Calculated properties

## thermal ALD of NiSi on Ni/Si-terminated NiSi(111) from Ni(CO)4, then Si2H6, doses: 10 Pa for 2 s then 100 Pa for 10 s, with 5 s purges
a mean-field microkinetic model on RPBE//rev-vdW-DF2 (worse than guessing on published processes) results
remark: this model missed its lab check; growth from the precursor alone may be false; the model has no sink for the precursor's carbon, so any that stays limits growth; no growth of NiSi; that may be false, as this functional puts deposition too far uphill; not yet steady
net number of Ni atoms deposited per unit area per cycle at 200 °C: 0.00 atoms/nm²
net number of Si atoms deposited per unit area per cycle at 200 °C: 0.019 atoms/nm²
net number of Ni atoms deposited per unit area per cycle at 300 °C: 0.00 atoms/nm²
net number of Si atoms deposited per unit area per cycle at 300 °C: 0.00 atoms/nm²

## thermal ALD of Ni2Si on Ni-terminated δ-Ni2Si(100) (axes b < a < c) from Ni(dmap)2, then Si2Cl6, then H2, doses: 10 Pa for 2 s then 100 Pa for 10 s then 100 Pa for 10 s, with 5 s purges, dmap: 1-dimethylamino-2-propoxide
a mean-field microkinetic model on r²SCAN+rVV10//rev-vdW-DF2 (worse than guessing on published processes) results
remark: this model missed its lab check; growth from the precursor alone may be false; the model has no sink for the precursor's carbon, so any that stays limits growth; some by-products' volatility is assumed; self-limited growth; the amount may depend on the film's assumed reach
net number of Ni atoms deposited per unit area per cycle at 300 °C: 4.2 atoms/nm²
net number of Si atoms deposited per unit area per cycle at 300 °C: 2.1 atoms/nm²

## thermal ALD of NiSi2 on Si-terminated NiSi2(111) from Ni(iPr-dad)2, then SiHCl3, then H2, doses: 10 Pa for 2 s then 100 Pa for 10 s then 100 Pa for 10 s, with 5 s purges, iPr-dad: 1,4-diisopropyl-1,4-diazabutadiene
a mean-field microkinetic model on rev-vdW-DF2 (worse than guessing on published processes) results
remark: this model missed its lab check; growth from the precursor alone may be false; the model has no sink for the precursor's carbon, so any that stays limits growth; some by-products' volatility is assumed; saturation is unsure, as dense layers rebuild the surface; no growth of NiSi2, with solid Si3N4 favoured; that may be false, as this functional puts deposition too far uphill; not yet steady
net number of Ni atoms deposited per unit area per cycle at 200 °C: 0.0093 atoms/nm²
net number of Si atoms deposited per unit area per cycle at 200 °C: 0.00 atoms/nm²